Within r2SCAN, Zr2MoSi2 in P4/mbm, #127 is found to have a real part ε1 of the complex permittivity for 633 nm light of 4.8 and an ε2 at 633 nm of 22.
Within r2SCAN+rVV10, Sc4Bi2SbAs in P2/m is found to have a real part ε1 of the complex permittivity for 633 nm light of 8.8 and an ε2 at 633 nm of 13.
Within r2SCAN, Ti2PdCu3Al2 in P-4m2, #115 is found to have a real part ε1 of the complex permittivity for 633 nm light of 2.1 and an ε2 at 633 nm of 13.
Within r2SCAN, RuRh in P-3m1, #164 is found to have a real part ε1 of the complex permittivity for 633 nm light of -7.8 and an ε2 at 633 nm of 50.
TiSe2 (titanium diselenide) in R-3m, #166 was studied in r2SCAN+rVV10, where its real part ε1 of the complex permittivity for 633 nm light equals -0.90 and its ε2 at 633 nm equals 7.8.
Within r2SCAN, RuIrZnGe in F-43m, #216 is found to have a real part ε1 of the complex permittivity for 633 nm light of 6.9 and an ε2 at 633 nm of 13.
Within r2SCAN, ZrCu7Al5 in Imm2, #44 is found to have a real part ε1 of the complex permittivity for 633 nm light of -3.4 and an ε2 at 633 nm of 21.
Within r2SCAN, Ni4B3 in C2/c, #15 is found to have a real part ε1 of the complex permittivity for 633 nm light of 0.80 and an ε2 at 633 nm of 22.
Within r2SCAN, CaIr2B2 in Fddd, #70 is found to have a real part ε1 of the complex permittivity for 633 nm light of 7.4 and an ε2 at 633 nm of 12.
Within r2SCAN, Mg6Pd5Sb in Immm, #71 is found to have a real part ε1 of the complex permittivity for 633 nm light of -12 and an ε2 at 633 nm of 16.
Within r2SCAN+rVV10, Sr6As3O2 in I4/mmm, #139 is found to have a real part ε1 of the complex permittivity for 633 nm light of 4.7 and an ε2 at 633 nm of 0.84.
Within r2SCAN, LaMgAuSn in F-43m, #216 is found to have a real part ε1 of the complex permittivity for 633 nm light of -6.7 and an ε2 at 633 nm of 22.
Pd5Ga2Sn in I4/mcm was studied in r2SCAN, where its real part ε1 of the complex permittivity for 633 nm light equals 0.98 and its ε2 at 633 nm equals 23.
Within r2SCAN+rVV10, Ba2Sr4Sb3F2 in I4/mmm is found to have a real part ε1 of the complex permittivity for 633 nm light of 8.1 and an ε2 at 633 nm of 1.9.
Within r2SCAN, MgHf3Zn4 in Pmmm, #47 is found to have a real part ε1 of the complex permittivity for 633 nm light of 2.4 and an ε2 at 633 nm of 24.
Zr2Pd2Zn in P4/mbm, #127 was studied in r2SCAN, where its real part ε1 of the complex permittivity for 633 nm light equals 4.3 and its ε2 at 633 nm equals 17.
YMn6Ga2Sn4 in P6/mmm, #191 was studied in r2SCAN, where its real part ε1 of the complex permittivity for 633 nm light equals -4.5 and its ε2 at 633 nm equals 20.
LaNi4Sn2 in I4/mcm, #140 was studied in r2SCAN, where its real part ε1 of the complex permittivity for 633 nm light equals 0.18 and its ε2 at 633 nm equals 15.
ordered Nb3In0.75Al0.25 in Pmmm, #47 was studied in r2SCAN, where its real part ε1 of the complex permittivity for 633 nm light equals -2.9 and its ε2 at 633 nm equals 27.
Within r2SCAN, Sc3Cu2 in P4/mbm, #127 is found to have a real part ε1 of the complex permittivity for 633 nm light of -7.5 and an ε2 at 633 nm of 10.
ErNiSi2 in Cmcm, #63 was studied in r2SCAN, where its real part ε1 of the complex permittivity for 633 nm light equals 5.7 and its ε2 at 633 nm equals 17.
La5In4Ga in P4/mmm was studied in r2SCAN, where its real part ε1 of the complex permittivity for 633 nm light equals -2.3 and its ε2 at 633 nm equals 22.
Within r2SCAN, V3Pd2 in I4/mmm, #139 is found to have a real part ε1 of the complex permittivity for 633 nm light of -0.63 and an ε2 at 633 nm of 32.
Ir3Zn8 in C2/m, #12 was studied in r2SCAN, where its real part ε1 of the complex permittivity for 633 nm light equals 0.72 and its ε2 at 633 nm equals 19.
NbRh2Pt6 in P4_2/mnm, #136 was studied in r2SCAN, where its real part ε1 of the complex permittivity for 633 nm light equals -7.5 and its ε2 at 633 nm equals 32.
Within r2SCAN, LaNb2Al4 in I4/mmm is found to have a real part ε1 of the complex permittivity for 633 nm light of 4.2 and an ε2 at 633 nm of 17.
La2InF2 in I4/mmm, #139 was studied in r2SCAN, where its real part ε1 of the complex permittivity for 633 nm light equals 6.0 and its ε2 at 633 nm equals 7.7.
Pd3Pt5 in P4/mmm was studied in r2SCAN, where its real part ε1 of the complex permittivity for 633 nm light equals -24 and its ε2 at 633 nm equals 21.
Within r2SCAN, Pd2AuBi in P4/mmm, #123 is found to have a real part ε1 of the complex permittivity for 633 nm light of -5.4 and an ε2 at 633 nm of 25.
Within r2SCAN, Mo2FeCo3 in P6_3/mmc, #194 is found to have a real part ε1 of the complex permittivity for 633 nm light of 1.3 and an ε2 at 633 nm of 32.
Within r2SCAN, Ru4Al3Si in R-3m, #166 is found to have a real part ε1 of the complex permittivity for 633 nm light of -0.36 and an ε2 at 633 nm of 3.2.
Within r2SCAN, YRu4P3 in P4/mmm, #123 is found to have a real part ε1 of the complex permittivity for 633 nm light of 5.4 and an ε2 at 633 nm of 13.